| compound | symmetry | method | result |
|---|---|---|---|
| C10H6N2O6Re2 | P21/m | r2SCAN+rVV10 shifted to the HSE06 gap | static index of refraction (electronic only) 2.04; optical permittivity ε_opt 4.15; n at 589 nm 2.17; Δn(λ → ∞) 0.255; Δn at 589 nm 0.376; Abbe number Vd 7.5 |
| Cl9 Na2 Nb3 | C2/m | r2SCAN shifted to the HSE06 gap | static index of refraction (electronic only) 2.45; optical permittivity ε_opt 6.00; n at 589 nm 2.01; Δn(λ → ∞) 0.026; Δn at 589 nm 0.090; threshold energy for direct absorption of 1 per micrometer 1.49 eV |
| PdSeO3 (palladium selenite) | Pnma | r2SCAN shifted to the HSE06 gap | static index of refraction (electronic only) 2.26; optical permittivity ε_opt 5.10; n at 589 nm 2.38; Δn(λ → ∞) 0.302; Δn at 589 nm 0.362; Abbe number Vd 13 |
| TlPuO(AsO4) | C2/c | r2SCAN shifted to the HSE06 gap | static index of refraction (electronic only) 1.99; optical permittivity ε_opt 3.94; n at 589 nm 2.06; Δn(λ → ∞) 0.248; Δn at 589 nm 0.337; Abbe number Vd 15 |